DFT results

Q: What does r2SCAN give for K2SbCl3F2 (P212121)?
A: The electrons per atom (filled shells, K 3p) is 6.0, the band centre from the valence band top (filled shells, K 3p) is -11.72 eV, the electrons per atom (filled shells, Sb 5s) is 1.7, the band centre from the valence band top (filled shells, Sb 5s) is -6.21 eV, the electrons per atom (filled shells, Sb 5p) is 1.4 and the band centre from the valence band top (filled shells, Sb 5p) is -3.67 eV.

Q: What does r2SCAN give for FeCo2Ge2 (Pmma)?
A: The electrons per atom (filled shells, Ge 4p) is 3.0 and the band centre from the Fermi level (filled shells, Ge 4p) is -4.22 eV.

Q: What does r2SCAN+rVV10 give for Sr4Bi2Sb (I-42d)?
A: The electrons per atom (filled shells, Bi 6s) is 1.8, the band centre from the Fermi level (filled shells, Bi 6s) is -9.70 eV, the electrons per atom (filled shells, Bi 6p) is 4.7, the band centre from the Fermi level (filled shells, Bi 6p) is -1.03 eV, the electrons per atom (filled shells, Sb 5s) is 1.8 and the band centre from the Fermi level (filled shells, Sb 5s) is -8.02 eV.

Task: estimate the r2SCAN+rVV10 result for KNp2Se6 (Immm).
Answer: electrons per atom (filled shells, K 3p) 6.0, band centre from the Fermi level (filled shells, K 3p) -14.18 eV, electrons per atom (filled shells, Np 6d) 2.2, electrons per atom (filled shells, Np 5f) 4.1, band centre from the Fermi level (filled shells, Np 5f) -0.81 eV and electrons per atom (filled shells, Se 4p) 4.4

Q: What does r2SCAN give for YAg3Zn2 (P6_3/mmc)?
A: The electrons per atom (filled shells, Y 4d) is 2.5, the band centre from the Fermi level (filled shells, Y 4d) is -2.12 eV, the electrons per atom (filled shells, Ag 4d) is 9.8, the band centre from the Fermi level (filled shells, Ag 4d) is -5.11 eV, the electrons per atom (filled shells, Zn 3d) is 10 and the band centre from the Fermi level (filled shells, Zn 3d) is -7.53 eV.

Task: estimate the r2SCAN result for Mn2Pt5Zn (Pbam).
Answer: electrons per atom (filled shells, Mn 3d) 5.5, band centre from the Fermi level (filled shells, Mn 3d) -2.98 eV, electrons per atom (filled shells, Pt 5d) 9.1, band centre from the Fermi level (filled shells, Pt 5d) -3.32 eV, electrons per atom (filled shells, Zn 3d) 10 and band centre from the Fermi level (filled shells, Zn 3d) -7.20 eV

Q: What does r2SCAN give for Ti3GeC (Cmcm)?
A: The electrons per atom (filled shells, C 2p) is 3.4 and the band centre from the Fermi level (filled shells, C 2p) is -3.49 eV.

Task: estimate the r2SCAN result for LaGdNi4In2 (Pmm2).
Answer: electrons per atom (filled shells, La 5d) 2.4, band centre from the Fermi level (filled shells, La 5d) -2.55 eV, electrons per atom (filled shells, La 4f) 0.2, band centre from the Fermi level (filled shells, La 4f) -1.71 eV, electrons per atom (filled shells, Gd 5d) 2.2 and band centre from the Fermi level (filled shells, Gd 5d) -2.55 eV

Q: What does r2SCAN+U give for AgNiPd2O6 (C2/m)?
A: The electrons per atom (filled shells, Ag 4d) is 9.8, the band centre from the Fermi level (filled shells, Ag 4d) is -1.96 eV, the electrons per atom (filled shells, Ni 3d) is 8.1, the band centre from the Fermi level (filled shells, Ni 3d) is -3.96 eV, the electrons per atom (filled shells, Pd 4d) is 7.9 and the band centre from the Fermi level (filled shells, Pd 4d) is -4.37 eV.

Task: estimate the r2SCAN result for CaBiO3 (P2_1/c).
Answer: electrons per atom (filled shells, Bi 6s) 1.4, band centre from the valence band top (filled shells, Bi 6s) -8.92 eV, electrons per atom (filled shells, Bi 6p) 1.2, band centre from the valence band top (filled shells, Bi 6p) -4.52 eV, electrons per atom (filled shells, O 2p) 5.1 and band centre from the valence band top (filled shells, O 2p) -2.78 eV

Task: estimate the r2SCAN+rVV10 result for ZrSnF6 (Cmme).
Answer: electrons per atom (filled shells, F 2p) 5.6 and band centre from the valence band top (filled shells, F 2p) -3.86 eV

Q: What does r2SCAN give for MnFe2Zn (P4/mmm)?
A: The electrons per atom (filled shells, Mn 3d) is 5.7, the band centre from the Fermi level (filled shells, Mn 3d) is -2.26 eV, the electrons per atom (filled shells, Fe 3d) is 6.8, the band centre from the Fermi level (filled shells, Fe 3d) is -2.49 eV, the electrons per atom (filled shells, Zn 3d) is 10 and the band centre from the Fermi level (filled shells, Zn 3d) is -7.60 eV.

Task: estimate the r2SCAN result for Ta2CrRu5B2 (P4/mbm).
Answer: electrons per atom (filled shells, B 2p) 2.5 and band centre from the Fermi level (filled shells, B 2p) -4.78 eV

Task: estimate the r2SCAN result for SrRhN (P4_2/mmc).
Answer: electrons per atom (filled shells, Rh 4d) 8.0, band centre from the Fermi level (filled shells, Rh 4d) -2.32 eV, electrons per atom (filled shells, N 2p) 4.2 and band centre from the Fermi level (filled shells, N 2p) -4.09 eV

Q: What does r2SCAN give for Y12Co6Sn (Im-3)?
A: The electrons per atom (filled shells, Y 4d) is 2.1, the band centre from the Fermi level (filled shells, Y 4d) is -1.49 eV, the electrons per atom (filled shells, Co 3d) is 7.9, the band centre from the Fermi level (filled shells, Co 3d) is -1.77 eV, the electrons per atom (filled shells, Sn 5s) is 1.4 and the band centre from the Fermi level (filled shells, Sn 5s) is -7.48 eV.

Task: estimate the r2SCAN result for CaIn4 (Imma).
Answer: electrons per atom (filled shells, In 5s) 1.3, band centre from the Fermi level (filled shells, In 5s) -5.04 eV, electrons per atom (filled shells, In 5p) 2.1 and band centre from the Fermi level (filled shells, In 5p) -2.99 eV

Task: estimate the r2SCAN result for Hf8C4N3 (C2/m).
Answer: electrons per atom (filled shells, Hf 5d) 2.6, band centre from the Fermi level (filled shells, Hf 5d) -3.73 eV, electrons per atom (filled shells, C 2p) 3.4, band centre from the Fermi level (filled shells, C 2p) -3.66 eV, electrons per atom (filled shells, N 2p) 4.1 and band centre from the Fermi level (filled shells, N 2p) -5.07 eV

Task: estimate the r2SCAN result for La4Mg3Ir2 (P2/m).
Answer: electrons per atom (filled shells, La 5d) 2.5, band centre from the Fermi level (filled shells, La 5d) -1.92 eV, electrons per atom (filled shells, La 4f) 0.2, band centre from the Fermi level (filled shells, La 4f) -1.77 eV, electrons per atom (filled shells, Ir 5d) 8.1 and band centre from the Fermi level (filled shells, Ir 5d) -2.58 eV

Q: What does r2SCAN give for Pr6N3S4Cl (Pnma)?
A: The electrons per atom (filled shells, Cl 3p) is 5.4 and the band centre from the valence band top (filled shells, Cl 3p) is -5.08 eV.

Task: estimate the r2SCAN result for Hf4CoCu3 (Pmm2).
Answer: electrons per atom (filled shells, Hf 5d) 3.2, band centre from the Fermi level (filled shells, Hf 5d) -2.22 eV, electrons per atom (filled shells, Co 3d) 7.8, band centre from the Fermi level (filled shells, Co 3d) -2.12 eV, electrons per atom (filled shells, Cu 3d) 9.6 and band centre from the Fermi level (filled shells, Cu 3d) -3.83 eV

Q: What does r2SCAN give for NdScGe (I4/mmm)?
A: The electrons per atom (filled shells, Nd 5d) is 2.2, the band centre from the Fermi level (filled shells, Nd 5d) is -1.61 eV, the electrons per atom (filled shells, Sc 3d) is 1.8, the band centre from the Fermi level (filled shells, Sc 3d) is -1.47 eV, the electrons per atom (filled shells, Ge 4s) is 1.4 and the band centre from the Fermi level (filled shells, Ge 4s) is -8.27 eV.

Q: What does r2SCAN+rVV10 give for La2Au2Bi (P4/mbm)?
A: The electrons per atom (filled shells, Bi 6s) is 1.7, the band centre from the Fermi level (filled shells, Bi 6s) is -11.03 eV, the electrons per atom (filled shells, Bi 6p) is 3.6 and the band centre from the Fermi level (filled shells, Bi 6p) is -2.50 eV.

Q: What does r2SCAN+rVV10 give for RbBeI3 (C2/m)?
A: The electrons per atom (filled shells, Rb 4p) is 6.0, the band centre from the valence band top (filled shells, Rb 4p) is -10.10 eV, the electrons per atom (filled shells, I 5p) is 5.3 and the band centre from the valence band top (filled shells, I 5p) is -1.38 eV.

Q: What does r2SCAN give for Hf6In2N (P-3m1)?
A: The electrons per atom (filled shells, Hf 5d) is 2.9, the band centre from the Fermi level (filled shells, Hf 5d) is -1.87 eV, the electrons per atom (filled shells, In 5s) is 1.1, the band centre from the Fermi level (filled shells, In 5s) is -6.45 eV, the electrons per atom (filled shells, In 5p) is 2.5 and the band centre from the Fermi level (filled shells, In 5p) is -2.58 eV.